| compound | space group | case | functional | Zn Bader charge q (ground state) [e] | change in Zn Bader charge relative to the perfect crystal [e] |
|---|---|---|---|---|---|
| InGaZnO4 | P2/m | Ir on Ga's site, Ga and Zn ordered in rows, charge +2, atom: Zn with 5 O at 1.94 to 2.29 Å, 3.4 Å from the defect | DFT (r2SCAN) | 1.35 | 0.02 |
| wurtzite zinc oxide | - | Sn replacing Zn, charge +2, atom: Zn with 4 O at 1.93 to 2.09 Å, 3.3 Å from the defect | DFT (r2SCAN) | 1.28 | 0.01 |